MACE-MPA-0+D3(BJ) (machine-learned potential) gives monoclinic LuSbCl₆ in C2 a compression modulus of 11 GPa.
DFT (PBEsol) predicts that orthorhombic KHg₂InSe₄ in I222 has a compression modulus of 19 GPa.
MACE-MPA-0 (machine-learned potential) predicts that monoclinic Na₂In₃Br₅ in C2/m has a compression modulus of 15 GPa.
DFT (PBEsol) predicts that tetragonal ScTiPtGa in P4mm has a compression modulus of 131 GPa.